Computed values

Ga$_2$AlN$_2$P [Imm2] ((001) plane strained biaxially by +1.6%) was studied in r2SCAN meta-GGA, where its energy relative to the unstrained cell equals 4.416 meV/atom and its mean in-plane stress, positive in tension equals 3.211 GPa.
La$_3$RuZn$_2$ [P4/mmm] ((001) plane strained biaxially by -2.4%) was studied in MACE-MPA-0 (machine-learned potential), where its energy relative to the unstrained cell equals 3.821 meV/atom and its mean in-plane stress, positive in tension equals -0.984 GPa.
Sn$_2$PbGeSe$_2$Te$_2$ [Pm] ((001) plane strained biaxially by +0.8%) was studied in r²SCAN+rVV10, where its energy relative to the unstrained cell equals 0.869 meV/atom and its mean in-plane stress, positive in tension equals 0.582 GPa.
Within GFN1-xTB (tight binding), Sn2Si3Ge5 [R3m] (+2.25% shear strain between [0001] and [1-100]) is found to have an energy relative to the unstrained cell of 1.000 meV/atom and a shear stress of 0.568 GPa.
ordered ZnS$_{0.8}$Te$_{0.2}$ [P3m1] (-1% strain applied along the [1$\bar{1}$00] axis) was studied in GGA-PBEsol, where its energy relative to the unstrained cell equals 0.569 meV/atom and its uniaxial stress, positive in tension equals -0.869 GPa.
Within r2SCAN meta-GGA, CdLa$_3$O [Pm$\bar{3}$m] (+2% uniaxial deformation along [110], cell otherwise fixed) is found to have an energy relative to the unstrained cell of 3.650 meV/atom and a uniaxial stress, positive in tension of 2.179 GPa.
rock-salt AlN (+1% biaxial strain in (001), no Poisson relaxation) was studied in WC, where its energy relative to the unstrained cell equals 2.705 meV/atom and its mean in-plane stress, positive in tension equals 5.845 GPa.
tetragonal SiS$_2$ (-1.5% strain applied along the [001] axis) was studied in r2SCAN meta-GGA, where its energy relative to the unstrained cell equals 0.403 meV/atom and its uniaxial stress, positive in tension equals -0.387 GPa.
rhombohedral KNbO$_3$ [R3m] (shear strain of +1.5% between the [11$\bar{2}$0] and [1$\bar{1}$00] directions) was studied in mBEEF, where its energy relative to the unstrained cell equals 0.592 meV/atom and its shear stress equals 0.935 GPa.
Within r2SCAN meta-GGA, Cd$_2$SnSiP$_4$ [I$\bar{4}$] ((110) plane strained biaxially by +1.2%) is found to have an energy relative to the unstrained cell of 2.870 meV/atom and a mean in-plane stress, positive in tension of 1.626 GPa.
Ta$_2$O$_5$ [Pmmn] ((001) plane strained biaxially by -1%) was studied in GGA-PBEsol, where its energy relative to the unstrained cell equals 4.278 meV/atom and its mean in-plane stress, positive in tension equals -4.991 GPa.
ordered MgS$_{0.5}$Se$_{0.5}$ [I$\bar{4}$2d] ((001) plane strained biaxially by -1%) was studied in GGA-PBEsol, where its energy relative to the unstrained cell equals 0.699 meV/atom and its mean in-plane stress, positive in tension equals -0.460 GPa.
KCuO [I4/mmm] (+3% biaxial strain in (001), no Poisson relaxation) was studied in SevenNet-l3i5 (machine-learned potential), where its energy relative to the unstrained cell equals 8.566 meV/atom and its mean in-plane stress, positive in tension equals 2.052 GPa.
BaGaAlSe$_4$ [P4/nbm] ((001) plane strained biaxially by +0.75%) was studied in GGA-PBEsol, where its energy relative to the unstrained cell equals 0.377 meV/atom and its mean in-plane stress, positive in tension equals 0.436 GPa.
Rb$_2$AuCuSe$_2$ [C2/m] (+2% strain applied along the [100] axis) was studied in PET-MAD-S 1.6 (machine-learned potential), where its energy relative to the unstrained cell equals 1.187 meV/atom and its uniaxial stress, positive in tension equals 0.546 GPa.
Within PET-OMat-S (machine-learned potential), NbP$_2$ [C2/m] ((001) plane strained biaxially by -0.5%) is found to have an energy relative to the unstrained cell of 0.754 meV/atom and a mean in-plane stress, positive in tension of -1.394 GPa.
Pb$_5$SnS$_2$Te$_4$ [Pm] ((100) plane strained biaxially by -2.4%) was studied in PET-OMAD-S (machine-learned potential), where its energy relative to the unstrained cell equals 5.959 meV/atom and its mean in-plane stress, positive in tension equals -1.402 GPa.
Within PET-OMat-S (machine-learned potential), NiZrF$_6$ [Fm$\bar{3}$m] (+1.5% biaxial strain in (001), no Poisson relaxation) is found to have an energy relative to the unstrained cell of 4.813 meV/atom and a mean in-plane stress, positive in tension of 2.955 GPa.
Within GGA-PBEsol, ordered ZnS$_{0.5}$Se$_{0.5}$ [P3m1] (+0.75% strain applied along the [0001] axis) is found to have an energy relative to the unstrained cell of 0.259 meV/atom and a uniaxial stress, positive in tension of 0.870 GPa.
kesterite-type Cu$_2$ZnSnSe$_4$ ((100) plane strained biaxially by -0.5%) was studied in r2SCAN meta-GGA, where its energy relative to the unstrained cell equals 0.267 meV/atom and its mean in-plane stress, positive in tension equals -0.373 GPa.
Within r2SCAN meta-GGA, AlBAs$_2$ [P$\bar{4}$m2] ((100) plane strained biaxially by -2%) is found to have an energy relative to the unstrained cell of 10.99 meV/atom and a mean in-plane stress, positive in tension of -4.963 GPa.
Within r²SCAN+D3(BJ), ZrSe$_2$ [R$\bar{3}$m] ((0001) plane strained biaxially by -1.5%) is found to have an energy relative to the unstrained cell of 5.233 meV/atom and a mean in-plane stress, positive in tension of -2.137 GPa.
LaLuY$_2$O$_6$ [Pm] (+1% uniaxial deformation along [100], cell otherwise fixed) was studied in GGA-PBEsol, where its energy relative to the unstrained cell equals 0.719 meV/atom and its uniaxial stress, positive in tension equals 1.664 GPa.
ordered MgSe$_{0.4}$Te$_{0.6}$ [I$\bar{4}$m2] (+1.6% strain applied along the [001] axis) was studied in TM, where its energy relative to the unstrained cell equals 0.429 meV/atom and its uniaxial stress, positive in tension equals 0.299 GPa.
Within EAM (force field), Au5Ag [Cmmm] (+1% uniaxial strain along [010]) is found to have an energy relative to the unstrained cell of 0.249 meV/atom and a uniaxial stress, positive in tension of 0.474 GPa.
Within GGA-PBEsol, NaYRuH6 [F-43m] (-1.6% biaxial strain in the (111) plane) is found to have an energy relative to the unstrained cell of 2.313 meV/atom and a mean in-plane stress, positive in tension of -2.558 GPa.
Within BLYP, Sr$_2$Ca$_2$SbBiO [I4mm] (+2% strain applied along the [001] axis) is found to have an energy relative to the unstrained cell of 1.727 meV/atom and a uniaxial stress, positive in tension of 0.936 GPa.
Within SevenNet-0 (machine-learned potential), LiLa$_2$CuO$_2$S$_2$ [P$\bar{4}$m2] ((100) plane strained biaxially by -1.6%) is found to have an energy relative to the unstrained cell of 3.945 meV/atom and a mean in-plane stress, positive in tension of -2.322 GPa.
Within GFN1-xTB (tight binding), SnGe$_2$ [P$\bar{3}$m1] ((0001) plane strained biaxially by -0.5%) is found to have an energy relative to the unstrained cell of 0.429 meV/atom and a mean in-plane stress, positive in tension of -0.525 GPa.
Within GGA-PBEsol, Pb$_3$CdTe$_4$ [Pmmm] ((001) plane strained biaxially by +1%) is found to have an energy relative to the unstrained cell of 1.768 meV/atom and a mean in-plane stress, positive in tension of 0.872 GPa.
AlB$_7$N$_8$ [P3m1] ((0001) plane strained biaxially by +1%) was studied in PET-OMat-S (machine-learned potential), where its energy relative to the unstrained cell equals 3.491 meV/atom and its mean in-plane stress, positive in tension equals 8.368 GPa.
Within PET-OMAD-S (machine-learned potential), ordered AlP$_{0.8}$Sb$_{0.2}$ [I$\bar{4}$] ((001) plane strained biaxially by -3%) is found to have an energy relative to the unstrained cell of 13.95 meV/atom and a mean in-plane stress, positive in tension of -3.524 GPa.